Task: estimate the LDA result for Y substituting for Sc in a sheet of ScI3 (1 in 8).
Answer: electron affinity 4.34 eV

Task: estimate the r²SCAN+rVV10 result for Cd substituting for Au in RbKAuAs in Ama2 (1 in 8) (remark: doubtful: it includes the strain energy of another functional's geometry).
Answer: substitution energy 1.12 eV

Q: What does MACE-MPA-0+D3(BJ) (machine-learned potential) give for CsMgAgS$_{2}$ in Cmme, no. 67?
A: The shear modulus (Hill average) is 10.32 GPa, the Young's modulus (Hill average) is 26.33 GPa, the Poisson's ratio (Hill average) is 0.276, the longitudinal speed of sound in a polycrystal is 2.869 km/s, the transverse speed of sound in a polycrystal is 1.597 km/s and the elastic Debye temperature is 176.4 K.

Q: What does HSE06 give for Si substituting for Bi in In3Bi3Se8 in R-3m (1 in 6) (remark: doubtful: it includes the strain energy of another functional's geometry)?
A: The substitution energy is 0.85 eV.

Q: What does HISS give for the (110) surface of RhCu4Al5 in P4/m (18.6 Å film) (remark: doubtful: it includes the strain energy of another functional's geometry)?
A: The surface energy is 1.63 J/m².

Q: What does HSE06 give for a (010) slab of HgZn$_{4}$S$_{3}$Te$_{2}$ in Cm, no. 8 (6.1 Å film)?
A: The mean distance to the nearest neighbour is 2.385 Å, the distance between the film's outermost nuclei is 4.787 Å and the shortest distance between two atoms is 2.263 Å.

Task: estimate the r2SCAN result for a (100) slab of Fe$_{2}$ZnAl in I$\bar{4}$m2, no. 119 (5.4 Å film).
Answer: mean distance to the nearest neighbour 2.555 Å, distance between the film's outermost nuclei 3.750 Å and shortest distance between two atoms 2.498 Å

Task: estimate the SevenNet-0 (machine-learned potential) result for Al substituting for Ga (next to 3 As and 1 P) in In5Ga3PAs7 in Pmm2 (1 in 6).
Answer: substitution energy -0.40 eV

Q: What does r²SCAN+SOC give for the (010) surface of HgZn2Te3 in Cc (13.2 Å film) (remark: doubtful: it includes the strain energy of another functional's geometry)?
A: The surface energy is 0.23 J/m².

Task: estimate the r2SCAN result for a neutral Ga vacancy (Vac$_\text{Ga}$) in V$_{6}$RhGa in Pm$\bar{3}$, no. 200 (32-atom cell, from the pure elements).
Answer: formation energy 4.00 eV

Task: estimate the PBEsol result for the (100) surface of YCoRuGe2 in I-4m2 (8.1 Å film).
Answer: surface energy 2.05 J/m²

Task: estimate the PET-OMAD-S (machine-learned potential) result for CsCd4P2Bi in C2/m.
Answer: volume 28.1 Å³ per atom

Q: What does LAK give for Hf$_{2}$Zr$_{2}$CN$_{3}$ in P3m1, no. 156?
A: The density of states within about 0.4 eV of the Fermi level is 0.237 states/eV per atom.

Task: estimate the r2SCAN result for a (100) slab of MnAu$_{2}$Sn$_{6}$ in Immm, no. 71 (9.0 Å film).
Answer: work function 4.36 eV

Task: estimate the r2SCAN result for a (100) slab of LaIr$_{2}$B$_{2}$C in I4/mmm, no. 139 (5.8 Å film).
Answer: mean distance to the nearest neighbour 1.930 Å, distance between the film's outermost nuclei 3.930 Å and shortest distance between two atoms 1.478 Å

Q: What does PBEsol give for a (11$\bar{2}$0) slab of SrBeAsH in P3m1, no. 156 (4.0 Å film)?
A: The ionization energy is 4.23 eV.